First-principles data

- Q³ α-cristobalite SiO<sub>2</sub>(101) surface (4.9 SiOH nm⁻²), band of the O-H stretch of weakly hydrogen-bonded OH bonded to In and Si (one mode per cell) at the reacting site after the step O-SiMe3* + InMe3 → O-InMe2* + SiMe4 (earlier: SiMe3(NMe2) binds at O-H and loses NMe2 as HNMe2), in-plane cell area of 1.6 nm²: r2SCAN+rVV10 (remark: not checked against measurements; the product may have lower forms) I<sub>IR</sub> per cell (E ⊥ surface) 0.4 km/mol